Simulation summary

crystal & symmetry & case & functional & remark & result \\
\hline
Be4Te3O & P-43m & - & GFN1-xTB (tight binding) & without LO-TO splitting & highest Γ-point phonon frequency 675 1/cm \\
monoclinic CaSb2S3O & No. 8 & - & vdW-DF2 & doubtful: it relaxed to a cell whose proportions differ from the given one's by over 8% & formation energy per atom -1.20 eV per atom \\
orthorhombic VW2Si6 & No. 69 & - & PBEsol & - & volume 13.1 Å3/atom \\
YRu2P2 & I4/mmm & - & PET-OMat-S (machine-learned potential) & - & formation energy per atom -1.04 eV per atom \\
cubic MgSrCs2Br6 & No. 225 & - & r2SCAN & doubtful & reciprocal of the direction-averaged inverse hole effective mass 1.399 m₀ \\
monoclinic Hg3SSeTe & No. 8 & - & PBEsol & - & formation energy per atom -0.17 eV per atom \\
tetragonal AuCo2Si2 & No. 127 & - & LAK & - & density of states within about 0.2 eV of the Fermi energy 0.309 states/eV per atom \\
tetragonal Zr6CB5 & No. 123 & in the Zr6CN5 lattice & PBEsol & - & ρph(300 K) in the ab plane 7.130 μΩ-cm; phonon-limited electrical resistivity ρc at 300 K 10.32 μΩ-cm; electron-phonon mass enhancement parameter λ 0.414; electron mean free path λ (300 K) 10.31 nm \\